## initially bare Si(111), with adatoms and rest atoms (2×2), after adsorbing 11.7 Br per nm², reaction HBr(g) → Br(surface) + 1/2 H2(g), 1.53 nm² cell
RPBE//r2SCAN+rVV10 results
remark: r2SCAN+rVV10 missed its lab check on metals; a rebuilt layer, which a real surface needn't reach; this coverage is unstable against its neighbours, or a lower structure was missed
cumulative average reaction energy up to this coverage, starting from zero: -0.78 eV